Computed values

| formula | space group | functional | bulk modulus [GPa] |
|---|---|---|---|
| intermetallic Ti4TaAl3 | I4/mcm, no. 140 | r2SCAN meta-GGA | 124 |